{"compound": "Sr2B2S5", "space_group": "P1", "method": "r²SCAN+rVV10", "theoretical least direct gap [eV]": 3.00}
{"compound": "Zr₂CBi₂", "space_group": "R3̄m", "method": "r²SCAN+rVV10", "reflectance (450 nm) [%]": 52, "reflectance (550 nm) [%]": 56, "reflectance (633 nm) [%]": 56, "reflectance (650 nm) [%]": 58}
{"compound": "LiNpS₂", "space_group": "I4₁/amd", "method": "r²SCAN shifted to the HSE06 gap", "theoretical onset above band gap [eV]": 0.11, "onset of direct absorption at 10 per μm [eV]": 1.16, "direct absorption at 589 nm [per μm]": 14, "efficiency of an ideal solar cell 0.5 μm thick by direct absorption [%]": 27.9}
{"compound": "HgPaCl4", "space_group": "Imma", "method": "r²SCAN+rVV10", "net moment [μB per atom]": 0.17}
{"compound": "C₂₀H₃₂O₆", "space_group": "C2", "method": "r²SCAN+rVV10", "electron mass (at 16° from a) [m_e]": 4.4, "electron mass (at 16° from the normal to the ab plane) [m_e]": 8.2, "electron mass (along b) [m_e]": 9.1}
{"compound": "Rb3BiPu3Se8", "space_group": "C2/m", "method": "r²SCAN+rVV10", "nearest neighbours (Pu–Se) [Å]": 2.87, "nearest neighbours (Bi–Se) [Å]": 2.94, "nearest neighbours (Rb–Se) [Å]": 3.39}
{"compound": "ZnSb₂O₆ (zinc antimonate)", "space_group": "P3̄1m", "method": "DFT (r2SCAN)", "mean electron mass [electron masses]": 0.26}
{"compound": "Zr4CuGa3", "space_group": "Pmm2", "method": "DFT (r2SCAN)", "remark": "metallic, and in good metals electrons carry most of the heat", "bulk over shear modulus": 2.04, "longitudinal sound speed [km/s]": 5.39, "transverse sound speed [km/s]": 2.94, "mean sound speed [km/s]": 3.27, "Debye temperature [K]": 366, "minimum lattice thermal conductivity [W/(m K)]": 0.88}